Computed values

compound & space group & method & remark & result \\
\hline
Ta2VPtN & P4/mmm, #123 & r²SCAN & - & electrons per atom (filled shells, Ta 5d) 3.8; band centre from the Fermi level (filled shells, Ta 5d) -3.30 eV; electrons per atom (filled shells, V 3d) 3.8; band centre from the Fermi level (filled shells, V 3d) -2.34 eV; electrons per atom (filled shells, Pt 5d) 8.8; band centre from the Fermi level (filled shells, Pt 5d) -4.23 eV \\
Cs3PbMn2Cl9 & P-3m1, #164 & r²SCAN+U+rVV10 & - & sizes of spin moments (with spin-orbit coupling, Mn) 4.46 μB \\
AgSO3 & P21/c & r²SCAN & - & hole mass (at 3° from the normal to the bc plane) 4.7 m_e; hole mass (along b) 5.0 m_e; hole mass (at 3° from c) 13 m_e \\
Ba2SeF2 & Fddd, #70 & r²SCAN+rVV10 & - & mean Bader charge (Ba) 1.58 e; mean Bader charge (Se) -1.44 e; mean Bader charge (F) -0.86 e \\
Ba4SnI4 & C2/m, #12 & r²SCAN+rVV10 shifted to the HSE06 gap & - & refractive index at 589 nm (at 57° from a) 1.82; refractive index at 589 nm (along b) 1.89; refractive index at 589 nm (at 31° from c) 2.23 \\
MnInTiTe3 & P2_1/m, #11 & r²SCAN+rVV10 & - & quadrupole coupling size (In) 32.5 MHz; highest NQR line (In) 5.09 MHz; field gradient Vzz (Ti) 4.13 ×10²¹ V/m²; field gradient's asymmetry (Ti) 0.26; quadrupole coupling size (Ti) 24.7 MHz; highest NQR line (Ti) 5.25 MHz \\
Ca3Rh2As3 & Cmcm, #63 & r²SCAN & - & field gradient Vzz (Rh) 6.32 ×10²¹ V/m²; field gradient's asymmetry (Rh) 0.02 \\
YCr(BO3)2 & R-3 & r²SCAN+U & - & effective density of valence states at 300 K 2.3e+20 per cm³; distance to the next valence band of its spin 0.22 eV; distance to the valence top of the other spin 1.01 eV \\
K2EuBr4 & Pbam & r²SCAN+rVV10 & - & energy of formation -2.13 eV per atom \\
Sc2Ni4ZnGa3 & P-4m2, #115 & r²SCAN & - & energy of formation -0.48 eV per atom \\
Sr8MgAu2 & C2/m, #12 & r²SCAN & elastically unstable & elastic constant (C44) 6.1 GPa; elastic constant (C55) 13.7 GPa; elastic constant (C66) -1.2 GPa; elastic constant (C15) -0.9 GPa; elastic constant (C25) -1.6 GPa; elastic constant (C35) 1.0 GPa \\
Hf2VMn3 & R-3m, #166 & r²SCAN & - & calculated band gap with spin-orbit coupling 0.00 eV \\
Cs2Mg(SO4)2·6H2O & P2_1/c, #14 & r²SCAN & - & mean electron mass 0.51 electron masses \\
Y2CoGa4Ge2 & I4/mmm, #139 & r²SCAN & - & mean Bader charge (Y) 1.58 e; mean Bader charge (Co) -0.60 e; mean Bader charge (Ga) 0.05 e; mean Bader charge (Ge) -1.37 e \\
VS2 & P-6m2 & r²SCAN+rVV10 & - & electron mass (in the ab plane) 1.2 m_e \\
KMgPuCl6 & P-31c & r²SCAN+rVV10 & - & energy above hull 49 meV/atom; cohesive energy 3.94 eV/atom; density 3.30 g/cm³; formation energy with spin-orbit coupling -2.334 eV/atom \\
Y6C2OS3 & C2/m & r²SCAN & - & energy of formation -1.95 eV per atom \\
LiAg2VO4 & I-4, #82 & r²SCAN & - & electron mass (in the ab plane) 0.69 m_e; electron mass (along c) 1.1 m_e \\
Li2O2 & P-62m, #189 & r²SCAN & - & distance to the next valence band 0.00 eV \\
In6SnBi2 & C2/m, #12 & r²SCAN+rVV10 & - & states at Fermi level with spin-orbit coupling 0.46 per eV per atom \\
La2Sb2TeS & P4mm & r²SCAN+rVV10 & - & interband ε2 (0.5 eV) 1.3; interband ε2 (0.75 eV) 1.1; interband ε2 (1 eV) 13; interband ε2 (1.25 eV) 10; interband ε2 (1.5 eV) 5.2; interband ε2 (2 eV) 3.8 \\
YCu2Ge & Cmcm & r²SCAN & - & electrons per atom (filled shells, Ge 4p) 3.4; band centre from the Fermi level (filled shells, Ge 4p) -2.84 eV \\
C28H22Cl4N2Pt & P-1 & r²SCAN+rVV10 & - & mean Bader charge (N) -1.33 e; mean Bader charge (H) 0.07 e; mean Bader charge (Pt) 1.32 e; mean Bader charge (C) 0.06 e; mean Bader charge (Cl) -0.42 e \\
ZnInSnS4 & Imma, #74 & r²SCAN & - & energy of formation -0.64 eV per atom \\
Ba2Au4GaSn3 & P-4m2 & r²SCAN & - & quadrupole coupling size (Ga) 13.8 MHz; highest NQR line (Ga) 6.90 MHz \\
Ta3WRu & Cmcm, #63 & r²SCAN & - & permittivity at 633 nm (ε1) 6.8; permittivity at 633 nm (ε2) 39 \\
Mg2VPd8 & C2/m & r²SCAN & - & field gradient Vzz (Mg) -0.42 ×10²¹ V/m²; field gradient's asymmetry (Mg) 0.28; quadrupole coupling size (Mg) 2.03 MHz; highest NQR line (Mg) 0.599 MHz; field gradient Vzz (V) 1.56 ×10²¹ V/m²; field gradient's asymmetry (V) 0.67 \\
CrTi3V2(PO4)6 & R3 & r²SCAN+U & - & electrons per atom (filled shells, Cr 3d) 4.0; band centre from the valence band top (filled shells, Cr 3d) -4.04 eV; electrons per atom (filled shells, Ti 3d) 2.0; band centre from the valence band top (filled shells, Ti 3d) -5.62 eV; electrons per atom (filled shells, V 3d) 3.4; band centre from the valence band top (filled shells, V 3d) -1.08 eV \\
Cu6MgO8 & Fm-3m & r²SCAN & - & mean spins with what they induce (Cu) 0.53 μB \\
ZrTi2Pd8 & C2/m, #12 & r²SCAN & - & volume 15.5 Å³ per atom \\
In2GaBi2 & Ibam, #72 & r²SCAN+rVV10 & - & calculated band gap 0.00 eV \\
HfNb2Mn3 & P4/mmm, #123 & r²SCAN & metallic, and in good metals electrons carry most of the heat & bulk over shear modulus 2.20; longitudinal sound speed 5.67 km/s; transverse sound speed 3.02 km/s; mean sound speed 3.37 km/s; Debye temperature 411 K; minimum lattice thermal conductivity 1.1 W/(m K) \\